DFT results

At the r2SCAN meta-GGA level, an As-for-Se substitution (As_Se) (next to 3 W) in NbWSe4 in P-6m2 (1 in 16) shows a density of states within about 0.4 eV of the Fermi level of 0.508 states/eV per atom.
According to r2SCAN meta-GGA, TaSiC2 in P3m1 has a density of states within about 0.4 eV of the Fermi level of 0.223 states/eV per atom.
At the DFT (PBE) level, a vanadium-for-Cr substitution in chromium tetraboride in Immm (16.7% V) shows a density of states within about 0.4 eV of the Fermi level of 0.171 states/eV per atom.
At the PBE+D3(BJ) level, a Cl-for-S substitution (Cl_S) in 2H-tantalum disulfide (25% Cl) (remark: doubtful) shows a density of states within about 0.4 eV of the Fermi level of 0.358 states/eV per atom.
At the DFT-LDA level, MgNi4S8 in R-3m (remark: doubtful) shows a density of states within about 0.4 eV of the Fermi level of 0.492 states/eV per atom.
At the DFT (PBEsol) level, TaW in P2/m shows a density of states within about 0.4 eV of the Fermi level of 0.729 states/eV per atom.
At the DFT (PBE) level, the neutral C vacancy (V_C) in Ge3C in R3m (28-atom cell) shows a density of states within about 0.4 eV of the Fermi level of 0.189 states/eV per atom.
According to revPBE, Zr2AlN MAX phase has a density of states within about 0.4 eV of the Fermi level of 0.378 states/eV per atom.
According to DFT (PBEsol), the neutral N vacancy (V_N) (next to 6 Zr) in HfZr2N3 in P-3m1 (24-atom cell) (remark: doubtful) has a density of states within about 0.4 eV of the Fermi level of 0.331 states/eV per atom.
According to r2SCAN meta-GGA, a Ga-for-Si substitution (Ga_Si) in tetragonal tungsten disilicide in I4/mmm (1 in 18) (remark: doubtful) has a density of states within about 0.4 eV of the Fermi level of 0.156 states/eV per atom.
According to DFT (PBEsol), a Bi-for-Cu substitution (Bi_Cu) in infinite-layer CaCuO2 (1 in 8) has a density of states within about 0.4 eV of the Fermi level of 0.162 states/eV per atom.
According to vdW-DF-cx, the neutral Al vacancy (V_Al) (8-fold site) in IrCu4Al5 in P4/m (30-atom cell) has a density of states within about 0.4 eV of the Fermi level of 0.271 states/eV per atom.